Calculated properties

SiO2 on Si(001), added F atom (bonded to 1 Si at 1.58 Å; 3.0 Å into the amorphous SiO2 from the interface) at a regular Si-Si bond with added 2 F (charge 0; 1.1 Å into the amorphous SiO2 from the interface) in a stack by PBEsol ΔSCF on HSE06 geometries (remark: atoms' shifts narrowly missed their lab check; one small model of the interface; atoms move off their sites) => core-level F 1s binding energy (from the valence band maximum of Si, calibrated to one measured line) 686.31 eV
reaction Ir(C2H4)2(Cp)* → Ir(C2H4)2* + (Cp)* on Ir(211) by harmonic transition-state theory on optB88-vdW//rev-vdW-DF2 (remark: the same calculation in rev-vdW-DF2 missed its lab check on barriers; the saddle has no imaginary mode on a rigid slab; it probably has a faster way to split) => log10 of the backward rate constant in s⁻¹ (300 °C, per site at unit coverages) 5.7
β-ZrF<sub>4</sub>(100) with one additional formula unit of ZrF<sub>4</sub>, reaction ZrBr2* + 2 F* → ZrF2Br2(g) at the added Zr atom (originally bonded to 6 F), lateral cell area of 1.54 nm² by HSE06-D3(BJ)//r2SCAN+rVV10 (remark: not checked against measurements) => desorption energy of the etch product 1.45 eV
monoclinic HfO2 (space group P21/c), S on O's site next to Y on Hf's site, charge -1, on the O site with 3 Hf at 2.04 to 2.14 Å, atom: Hf with 6 O at 2.05 to 2.28 Å and 1 S at 2.38 Å, 2.4 Å from the defect by HSE06 ΔSCF on r2SCAN geometries (remark: such values missed their lab check, which had only other elements; the frozen core may make Hf's shifts 10 to 20% too large) => core-level Hf 4f binding-energy shift (relative to the perfect crystal) -0.48 eV
amorphous InGaZnO4, 21 O atoms (those within 4 Å of the defect) at an O vacancy with one H 3.5 Å away (charge -1; as H on metal; the missing O was bonded to 3 In and 1 Ga; the metals nearest to the vacant site are In at 1.6 Å, In at 1.8 Å, In at 2.2 Å, Zn at 3.5 Å and Ga at 3.6 Å) by r²SCAN (remark: not checked against measurements; a learned potential made the glass; metals trap two of the electrons, and in HSE06 such forms are almost never as stable as charge +1; without the cell's charged background, about 0.2 eV higher per unit of positive charge) => mean initial-state O 1s binding-energy shift (relative to the same atoms without the defect) -0.03 eV
cubic Sc<sub>2</sub>O<sub>3</sub>, Mn diffusing interstitially, path: the lowest for long-range travel, charge +3 by PBEsol (remark: a rival form or path lies close; the supercell may bias an open shell's anisotropy; not checked against measurements) => lowest principal value of the saddle's elastic dipole less the ground state's orientation average (positive if it expands the crystal) -4.0 eV, middle principal value of the saddle's elastic dipole less the ground state's orientation average (positive if it expands the crystal) 3.8 eV, highest principal value of the saddle's elastic dipole less the ground state's orientation average (positive if it expands the crystal) 16.4 eV
thermally driven ALD of Cu on Cu(111) with copper 2,4-pentanedionate, Cu(C5H7O2)2, followed by SiH(CH<sub>3</sub>)<sub>3</sub>, doses: 10 Pa for 2 s then 100 Pa for 10 s, with 5 s purges, acac: acetylacetonate by a mean-field microkinetic model on r2SCAN+rVV10//rev-vdW-DF2 (worse than guessing on published processes) (remark: this model missed its lab check; the precursor already loosens a ligand as it lands; the model has no sink for the precursor's carbon, so any that stays limits growth; no growth of Cu, with solid SiO2 favoured; that may be false, as this functional puts deposition too far uphill) => net Cu growth per cycle (200 °C) 0.00 atoms/nm², net Cu growth per cycle (300 °C) 0.00 atoms/nm², net Cu growth per cycle (400 °C) 0.00 atoms/nm²
wurtzite AlN (space group P63mc), O on N's site next to Si on Al's site, charge -1, spin 1/2, about Cs symmetry, nucleus: Al with 4 N at 1.87 to 1.91 Å, 5.13 Å from the atom with the most spin, mean of 2 alike by r2SCAN on HSE06 geometries (remark: the isotropic part lacks core polarization) => isotropic ²⁷Al hyperfine coupling a 20.5 MHz, axial ²⁷Al hyperfine coupling b (A∥ = a + 2b) 0.92 MHz
TiRuP (space group P-62m), (11-20) top surface, current along [0001], single crystal with fully diffuse surfaces by RPBE + a Boltzmann size-effect model (remark: not checked against measurements; its bulk resistivity comes from a calculation that missed its lab check; the phonons aren't converged; the lattice has imaginary phonons at 295 K in one or more functionals; the mean free path is too short for Boltzmann transport to be reliable) => thin-film resistivity at 295 K (5 nm thick) 202 μΩ cm, thin-film resistivity at 295 K (10 nm thick) 200 μΩ cm, thin-film resistivity at 295 K (20 nm thick) 199 μΩ cm
MoP (space group P-6m2), free-standing 1.13 nm thick (11-20) film, 7 atomic layers, with 5.6 Cl atoms/nm² adsorbed in an ordered layer on the top face by r²SCAN (remark: not checked against measurements; magnetic here, unlike the bulk, perhaps spuriously; the adsorbed atoms are so close that they probably repel and overlap) => adsorption energy per Cl atom (against ½ Cl2, negative if bound, without zero-point energy) -2.70 eV
amorphous InGaZnO_x (In/Ga/Zn molar ratio 2/3/1), Ga atom (with a share of the trapped electrons; neighbours O at 1.92, 1.92 and 1.93 Å; nearest metal Zn at 2.54 Å; 1.42 Å from the defect) at an O vacancy with one H 2.5 Å away (charge -1; as H on metal; the missing O was bonded to 2 Ga and 1 Zn; the metals nearest to the vacant site are Ga at 1.4 Å, Zn at 1.6 Å, Ga at 2.9 Å, Ga at 3.4 Å and Zn at 3.4 Å) by HSE06 ΔSCF on r2SCAN geometries (remark: not checked against measurements; a learned potential made the glass; metals trap two of the electrons, and in HSE06 such forms are almost never as stable as charge +1; without the cell's charged background, about 0.2 eV higher per unit of positive charge) => core-level Ga 2p binding-energy shift (relative to its element's mean in the defect-free film) -0.80 eV
monoclinic (P21/c) Hf0.5Zr0.5O2 with Y on 12.5% of the cation sites and Mo on 6.25% of the cation sites, stress-free, one quasi-random Hf13Zr13Y4Mo2O64 cell by HSE06 => mean static permittivity (at fixed strain) 20.3, lowest principal static permittivity (at fixed strain) 15.8, middle principal static permittivity (at fixed strain) 21.2, highest principal static permittivity (at fixed strain) 23.8